{"formula": "aqueous [Ta(OH)3(H2O)3]²⁺ ion", "case": "singlet state, distorted octahedral geometry", "xc": "ωB97M-V/SMD//B3LYP-D4 with no outer waters", "intrinsic atomic orbital charge on Ta [e]": 2.05, "mean intrinsic atomic orbital charge per water ligand [e]": 0.25, "mean intrinsic atomic orbital charge per hydroxide ligand [e]": -0.26, "intrinsic atomic orbital charge on the most positive H [e]": 0.462}